Task: estimate the DFT-HSE06 result for the Ge-vacancy pair (Ge_Al–Vac_Al) in wurtzite aluminium nitride [#186] (minimum-energy configuration at every charge state) (remark: not checked against measurements).
Answer: ε(0/-1) − E_VBM at ΔV/V = -1.5% (hydrostatic) 1.993 eV, ε(0/-1) − E_VBM at ΔV/V = +1.5% (hydrostatic) 1.989 eV, thermodynamic transition level ε(0/-1) relative to the valence band maximum under -2% biaxial strain in the (001) plane 2.283 eV, thermodynamic transition level ε(0/-1) relative to the valence band maximum under +2% biaxial strain in the (001) plane 1.703 eV, Fermi level above E_V at which the stable charge state changes between 0 and -1, for the lowest-energy defect orientation at -1% strain under uniaxial stress along [100] 2.066 eV and Fermi level above E_V at which the stable charge state changes between 0 and -1, for the lowest-energy defect orientation at +1% strain under uniaxial stress along [100] 1.955 eV

Q: What does DFT-HSE06 give for substitutional Si on the Hf site (Si_Hf) in hafnium zirconate (HfZrO₄) [#7] (atomically ordered alloy, global-minimum geometry for each charge state q) (remark: the supercell may bias an open shell's anisotropy; not checked against measurements)?
A: The ε(+1/0) − E_VBM at ΔV/V = -1.5% (hydrostatic) is 1.054 eV, the ε(+1/0) − E_VBM at ΔV/V = +1.5% (hydrostatic) is 1.035 eV, the thermodynamic transition level ε(+1/0) relative to the valence band maximum under -2% biaxial strain in the (001) plane is 1.100 eV, the thermodynamic transition level ε(+1/0) relative to the valence band maximum under +2% biaxial strain in the (001) plane is 0.988 eV, the Fermi level above E_V at which the stable charge state changes between +1 and 0, at -1% strain under uniaxial stress along [100] is 1.048 eV and the Fermi level above E_V at which the stable charge state changes between +1 and 0, at +1% strain under uniaxial stress along [100] is 1.034 eV.

Q: What does DFT-HSE06 give for interstitial Ru in monoclinic HfO2 [P21/c] (in its lowest form at each charge) (remark: the supercell may bias an open shell's anisotropy; not checked against measurements)?
A: The ε(+1/0) − E_VBM at ΔV/V = -1.5% (hydrostatic) is 3.900 eV, the ε(+1/0) − E_VBM at ΔV/V = +1.5% (hydrostatic) is 3.850 eV, the thermodynamic transition level ε(+1/0) relative to the valence band maximum under -2% biaxial strain in the (001) plane is 4.077 eV, the thermodynamic transition level ε(+1/0) relative to the valence band maximum under +2% biaxial strain in the (001) plane is 3.733 eV, the Fermi level above E_V at which the stable charge state changes between +1 and 0, at -1% strain under uniaxial stress along [100] is 3.974 eV and the Fermi level above E_V at which the stable charge state changes between +1 and 0, at +1% strain under uniaxial stress along [100] is 3.756 eV.

Q: What does DFT-HSE06 give for Be on C's site in 4H-SiC [P63mc] (in its lowest form at each charge) (remark: the same atoms are lower as another defect; not checked against measurements)?
A: The ε(-1/-2) − E_VBM at ΔV/V = -1.5% (hydrostatic) is 2.321 eV, the ε(-1/-2) − E_VBM at ΔV/V = +1.5% (hydrostatic) is 2.275 eV, the thermodynamic transition level ε(-1/-2) relative to the valence band maximum under -2% biaxial strain in the (001) plane is 2.388 eV, the Fermi level above E_V at which the stable charge state changes between -1 and -2, for the lowest-energy defect orientation at -1% strain under uniaxial stress along [100] is 2.331 eV and the Fermi level above E_V at which the stable charge state changes between -1 and -2, for the lowest-energy defect orientation at +1% strain under uniaxial stress along [100] is 2.283 eV.

Task: estimate the DFT-HSE06 result for C on Si's site next to interstitial C in diamond cubic Si [Fd-3m] (in its lowest form at each charge) (remark: the spin is unsure).
Answer: ε(0/-1) − E_VBM at ΔV/V = -1.5% (hydrostatic) 1.069 eV, ε(0/-1) − E_VBM at ΔV/V = +1.5% (hydrostatic) 1.109 eV, Fermi level above E_V at which the stable charge state changes between 0 and -1, for the lowest-energy defect orientation at -1% strain under uniaxial stress along [110] 0.991 eV and Fermi level above E_V at which the stable charge state changes between 0 and -1, for the lowest-energy defect orientation at +1% strain under uniaxial stress along [110] 1.032 eV

Task: estimate the DFT-HSE06 result for substitutional Ge on the Al site (Ge_Al) in alpha-aluminum(III) oxide [#167] (minimum-energy configuration at every charge state) (remark: not checked against measurements).
Answer: ε(+1/-1) − E_VBM at ΔV/V = -1.5% (hydrostatic) 5.773 eV, ε(+1/-1) − E_VBM at ΔV/V = +1.5% (hydrostatic) 5.515 eV, thermodynamic transition level ε(+1/-1) relative to the valence band maximum under -2% biaxial strain in the (001) plane 5.932 eV, thermodynamic transition level ε(+1/-1) relative to the valence band maximum under +2% biaxial strain in the (001) plane 5.140 eV, Fermi level above E_V at which the stable charge state changes between +1 and -1, at -1% strain under uniaxial stress along [100] 5.691 eV and Fermi level above E_V at which the stable charge state changes between +1 and -1, at +1% strain under uniaxial stress along [100] 5.552 eV

Q: What does DFT-HSE06 give for substitutional Be on the Si site (Be_Si) in low quartz (silicon(IV) oxide) (minimum-energy configuration at every charge state) (remark: the spin is unsure; the supercell may bias an open shell's anisotropy; depends on the cell's size; not checked against measurements)?
A: The ε(0/-1) − E_VBM at ΔV/V = -1.5% (hydrostatic) is 2.245 eV, the ε(0/-1) − E_VBM at ΔV/V = +1.5% (hydrostatic) is 2.258 eV, the thermodynamic transition level ε(0/-1) relative to the valence band maximum under -2% biaxial strain in the (001) plane is 2.179 eV, the thermodynamic transition level ε(0/-1) relative to the valence band maximum under +2% biaxial strain in the (001) plane is 2.281 eV, the Fermi level above E_V at which the stable charge state changes between 0 and -1, for the lowest-energy defect orientation at -1% strain under uniaxial stress along [100] is 2.266 eV and the Fermi level above E_V at which the stable charge state changes between 0 and -1, for the lowest-energy defect orientation at +1% strain under uniaxial stress along [100] is 2.273 eV.

Task: estimate the DFT-HSE06 result for substitutional Os on the Ga site (Os_Ga) in beta-gallium sesquioxide [#12] (minimum-energy configuration at every charge state) (remark: the supercell may bias an open shell's anisotropy; not checked against measurements).
Answer: ε(+1/0) − E_VBM at ΔV/V = -1.5% (hydrostatic) 3.408 eV, ε(+1/0) − E_VBM at ΔV/V = +1.5% (hydrostatic) 3.373 eV, thermodynamic transition level ε(+1/0) relative to the valence band maximum under -2% biaxial strain in the (001) plane 3.437 eV, thermodynamic transition level ε(+1/0) relative to the valence band maximum under +2% biaxial strain in the (001) plane 3.242 eV, Fermi level above E_V at which the stable charge state changes between +1 and 0, at -1% strain under uniaxial stress along [100] 3.407 eV and Fermi level above E_V at which the stable charge state changes between +1 and 0, at +1% strain under uniaxial stress along [100] 3.372 eV

Task: estimate the DFT-HSE06 result for Ag on Zr's site in monoclinic ZrO2 [P21/c] (in its lowest form at each charge) (remark: the supercell may bias an open shell's anisotropy; not checked against measurements).
Answer: ε(-1/-2) − E_VBM at ΔV/V = -1.5% (hydrostatic) 2.145 eV, ε(-1/-2) − E_VBM at ΔV/V = +1.5% (hydrostatic) 2.021 eV, thermodynamic transition level ε(-1/-2) relative to the valence band maximum under -2% biaxial strain in the (001) plane 2.268 eV, thermodynamic transition level ε(-1/-2) relative to the valence band maximum under +2% biaxial strain in the (001) plane 1.897 eV, Fermi level above E_V at which the stable charge state changes between -1 and -2, at -1% strain under uniaxial stress along [100] 2.138 eV and Fermi level above E_V at which the stable charge state changes between -1 and -2, at +1% strain under uniaxial stress along [100] 2.009 eV

Q: What does DFT-HSE06 give for an indium–phosphorus divacancy (Vac_In–Vac_P) in zinc-blende indium monophosphide [#216] (minimum-energy configuration at every charge state)?
A: The ε(0/-2) − E_VBM at ΔV/V = -1.5% (hydrostatic) is 0.846 eV, the ε(0/-2) − E_VBM at ΔV/V = +1.5% (hydrostatic) is 1.033 eV, the ε(0/-2) − E_VBM at -2% (001) biaxial strain, lowest-energy orientation is 0.702 eV, the ε(0/-2) − E_VBM at +2% (001) biaxial strain, lowest-energy orientation is 0.905 eV, the Fermi level above E_V at which the stable charge state changes between 0 and -2, for the lowest-energy defect orientation at -1% strain under uniaxial stress along [110] is 0.834 eV and the Fermi level above E_V at which the stable charge state changes between 0 and -2, for the lowest-energy defect orientation at +1% strain under uniaxial stress along [110] is 0.937 eV.

Task: estimate the DFT-HSE06 result for substitutional Ag on the Si site (Ag_Si) in β-trisilicon tetranitride [#176] (minimum-energy configuration at every charge state) (remark: the supercell may bias an open shell's anisotropy; not checked against measurements).
Answer: ε(-2/-3) − E_VBM at ΔV/V = -1.5% (hydrostatic) 3.234 eV, ε(-2/-3) − E_VBM at ΔV/V = +1.5% (hydrostatic) 3.145 eV, thermodynamic transition level ε(-2/-3) relative to the valence band maximum under +2% biaxial strain in the (001) plane 3.057 eV, Fermi level above E_V at which the stable charge state changes between -2 and -3, for the lowest-energy defect orientation at -1% strain under uniaxial stress along [100] 3.193 eV and Fermi level above E_V at which the stable charge state changes between -2 and -3, for the lowest-energy defect orientation at +1% strain under uniaxial stress along [100] 3.191 eV

Task: estimate the DFT-HSE06 result for a H interstitial (Hᵢ) in wurtzite gallium mononitride (minimum-energy configuration at every charge state) (remark: not checked against measurements).
Answer: ε(+1/-1) − E_VBM at ΔV/V = -1.5% (hydrostatic) 2.808 eV, ε(+1/-1) − E_VBM at ΔV/V = +1.5% (hydrostatic) 2.861 eV, thermodynamic transition level ε(+1/-1) relative to the valence band maximum under -2% biaxial strain in the (001) plane 2.713 eV, thermodynamic transition level ε(+1/-1) relative to the valence band maximum under +2% biaxial strain in the (001) plane 2.798 eV, Fermi level above E_V at which the stable charge state changes between +1 and -1, at -1% strain under uniaxial stress along [100] 2.779 eV and Fermi level above E_V at which the stable charge state changes between +1 and -1, at +1% strain under uniaxial stress along [100] 2.817 eV

Q: What does DFT-HSE06 give for substitutional Ir on the In site (Ir_In) in bixbyite diindium trioxide [#206] (minimum-energy configuration at every charge state) (remark: the supercell may bias an open shell's anisotropy; not checked against measurements)?
A: The ε(+1/0) − E_VBM at ΔV/V = -1.5% (hydrostatic) is 2.130 eV, the ε(+1/0) − E_VBM at ΔV/V = +1.5% (hydrostatic) is 2.135 eV, the ε(+1/0) − E_VBM at -2% (001) biaxial strain, lowest-energy orientation is 2.129 eV, the ε(+1/0) − E_VBM at +2% (001) biaxial strain, lowest-energy orientation is 2.128 eV, the Fermi level above E_V at which the stable charge state changes between +1 and 0, for the lowest-energy defect orientation at -1% strain under uniaxial stress along [110] is 2.126 eV and the Fermi level above E_V at which the stable charge state changes between +1 and 0, for the lowest-energy defect orientation at +1% strain under uniaxial stress along [110] is 2.126 eV.

Task: estimate the DFT-HSE06 result for N on O's site in Si2N2O [Cmc21] (in its lowest form at each charge) (remark: the supercell may bias an open shell's anisotropy; not checked against measurements).
Answer: ε(+1/0) − E_VBM at ΔV/V = -1.5% (hydrostatic) 0.295 eV, ε(+1/0) − E_VBM at ΔV/V = +1.5% (hydrostatic) 0.272 eV, thermodynamic transition level ε(+1/0) relative to the valence band maximum under -2% biaxial strain in the (001) plane 0.394 eV, thermodynamic transition level ε(+1/0) relative to the valence band maximum under +2% biaxial strain in the (001) plane 0.255 eV, Fermi level above E_V at which the stable charge state changes between +1 and 0, at -1% strain under uniaxial stress along [100] 0.321 eV and Fermi level above E_V at which the stable charge state changes between +1 and 0, at +1% strain under uniaxial stress along [100] 0.237 eV

Q: What does DFT-HSE06 give for substitutional Cr on the Ga site (Cr_Ga) in indium gallium zinc oxide (InGaZnO₄) [#10] (cations ordered, energetically most favourable configuration at each charge) (remark: the supercell may bias an open shell's anisotropy; not checked against measurements)?
A: The ε(+1/0) − E_VBM at ΔV/V = -1.5% (hydrostatic) is 2.013 eV, the ε(+1/0) − E_VBM at ΔV/V = +1.5% (hydrostatic) is 2.013 eV, the thermodynamic transition level ε(+1/0) relative to the valence band maximum under -2% biaxial strain in the (001) plane is 2.224 eV, the thermodynamic transition level ε(+1/0) relative to the valence band maximum under +2% biaxial strain in the (001) plane is 1.839 eV, the Fermi level above E_V at which the stable charge state changes between +1 and 0, at -1% strain under uniaxial stress along [100] is 2.005 eV and the Fermi level above E_V at which the stable charge state changes between +1 and 0, at +1% strain under uniaxial stress along [100] is 2.025 eV.

Task: estimate the DFT-HSE06 result for a vacancy of P next to interstitial H in zinc-blende GaP [F-43m] (in its lowest form at each charge) (remark: not checked against measurements).
Answer: ε(+2/0) − E_VBM at ΔV/V = -1.5% (hydrostatic) 0.776 eV, ε(+2/0) − E_VBM at ΔV/V = +1.5% (hydrostatic) 0.964 eV, ε(+2/0) − E_VBM at -2% (001) biaxial strain, lowest-energy orientation 0.478 eV, ε(+2/0) − E_VBM at +2% (001) biaxial strain, lowest-energy orientation 0.806 eV, Fermi level above E_V at which the stable charge state changes between +2 and 0, for the lowest-energy defect orientation at -1% strain under uniaxial stress along [110] 0.731 eV and Fermi level above E_V at which the stable charge state changes between +2 and 0, for the lowest-energy defect orientation at +1% strain under uniaxial stress along [110] 0.855 eV

Q: What does DFT-HSE06 give for substitutional Li on the Zn site (Li_Zn) in B4 zinc monoxide (minimum-energy configuration at every charge state) (remark: unreliable, as a carrier is only weakly bound; not checked against measurements)?
A: The ε(0/-1) − E_VBM at ΔV/V = -1.5% (hydrostatic) is 0.223 eV, the ε(0/-1) − E_VBM at ΔV/V = +1.5% (hydrostatic) is 0.215 eV, the thermodynamic transition level ε(0/-1) relative to the valence band maximum under -2% biaxial strain in the (001) plane is 0.230 eV, the thermodynamic transition level ε(0/-1) relative to the valence band maximum under +2% biaxial strain in the (001) plane is 0.208 eV, the Fermi level above E_V at which the stable charge state changes between 0 and -1, for the lowest-energy defect orientation at -1% strain under uniaxial stress along [100] is 0.221 eV and the Fermi level above E_V at which the stable charge state changes between 0 and -1, for the lowest-energy defect orientation at +1% strain under uniaxial stress along [100] is 0.218 eV.